Computed values

PBEsol+SOC run on rhombohedral SrPuO4 (11-20) surface in R-3m, 5.8 Å thick layer (remark: doubtful: differences from other cells or methods may come from unequal k-meshes, smearings or other settings) finished: net magnetization = 0.27 μ_B/atom
r2SCAN run on VAl12 in Im-3, neutral Al vacancy, 52-atom cell (remark: doubtful) finished: total magnetization of the cell = 6.436 Bohr magnetons
HSE06 run on rhombohedral PbSnPo2 (11-20) surface in R-3m, 4.6 Å thick layer finished: ionization energy = 4.57 eV
HSE06 run on orthorhombic Zr5FePt2 (100) surface in Pbam, 7.2 Å thick layer finished: work function Φ = 3.04 eV
r2SCAN run on tetragonal AgZn4 in I4/mmm, neutral Ag vacancy, 25-site supercell finished: mean outward NN displacement Δr around the defect = -0.075 angstrom, max. displacement of host atoms = 0.126 angstrom
rVV10 run on rhombohedral Nb3MoS7Se in R3m, neutral Nb vacancy (site 3 of 3), 36-site supercell finished: DOS within ~0.4 eV of EF = 0.491 states/eV per atom
r2SCAN run on trigonal HfNiAuAl in P-3m1, neutral Al vacancy (next to 6 Ni), 32-site supercell finished: DOS within ~0.4 eV of EF = 0.446 states/eV per atom
r2SCAN run on orthorhombic Ta5Ru6Ni in Immm finished: volume = 15.2 Å³ per atom
PBEsol run on orthorhombic CdHg2Zn2Se5 (100) surface in Imm2, 8.3 Å thick layer finished: electron affinity χ = 4.49 eV
LDA run on tetragonal Ba3CaMg2 in P4/mmm (remark: doubtful: it includes the strain energy of another functional's geometry) finished: enthalpy of formation = 0.00 eV/atom
HSE06 run on orthorhombic Cs2LiPO4 in Cmc21, neutral Cs vacancy (7-fold site), vs. pure elements, 32 atoms/cell (remark: doubtful: it includes the strain energy of another functional's geometry) finished: defect formation enthalpy ΔHf = 4.76 eV
PBEsol run on tetragonal BeAg2SnS4 in I-42m (remark: doubtful: the gap is so narrow that the bands may be inverted) finished: directional harmonic mean hole mass ⟨1/mh*⟩⁻¹ = 0.186 m_e
AM05 run on B2 VRu in Pm-3m finished: DOS within ~0.4 eV of EF = 1.609 states/eV per atom
LAK run on trigonal KNaGe2As2 (11-20) surface in P3m1, 5.7 Å thick layer finished: ionization energy = 3.48 eV
rVV10 run on monoclinic Zr2TiVS8 in P2/m, Cl substitutional on S (site 4 of 4), substitution level 1/16 finished: DOS within ~0.4 eV of EF = 0.289 states/eV per atom, spin polarisation in the vicinity of the Fermi level = 75.43 %, total magnetization of the cell = 3 Bohr magnetons, largest single-site spin moment (m_max) = 1.512 Bohr magnetons
vdW-DF2 run on monoclinic CoIrRu16 in C2/m finished: DOS within ~0.4 eV of EF = 1.125 states/eV per atom
vdW-DF2 run on tetragonal V2Te in P4/nmm, Br substitutional on Te, substitution level 1/8 finished: DOS within ~0.4 eV of EF = 0.972 states/eV per atom
HISS run on tetragonal FeIrPt6 (100) surface in I4/mmm, 5.8 Å thick layer finished: computed E_gap = 0.00 eV
PBEsol run on hexagonal Mg14MnBi in P-6m2, neutral Mg vacancy (next to 12 Mg), 32-site supercell finished: DOS within ~0.4 eV of EF = 0.493 states/eV per atom, spin polarisation in the vicinity of the Fermi level = -17.51 %, total magnetization of the cell = 6.774 Bohr magnetons, largest single-site spin moment (m_max) = 3.809 Bohr magnetons
HSE06 run on tetragonal MnPdP (100) surface in P4/nmm, 7.3 Å thick layer (remark: doubtful) finished: DOS within ~0.2 eV of EF = 0.290 states/eV per atom
optB88-vdW run on trigonal Ta3W2Mo4 in P-3m1, neutral Mo vacancy (next to 1 Mo, 4 Ta and 3 W), vs. pure elements, 36 atoms/cell (remark: doubtful: it includes the strain energy of another functional's geometry) finished: defect formation enthalpy ΔHf = 3.76 eV
r2SCAN+SOC run on MgPd2 in Pnma, (001) surface, 16.2 Å film finished: DOS within ~0.2 eV of EF = 0.353 states/eV per atom
MACE-MPA-0 (machine-learned potential) run on tetragonal Np2Pt2In (100) surface in P4/mbm, 11.4 Å thick layer finished: γ_surf = 1.33 J/m2
r2SCAN run on LaCoH6 in R-3m, Zr substituting for La, 1 in 4 finished: ΔE_sub = 3.30 eV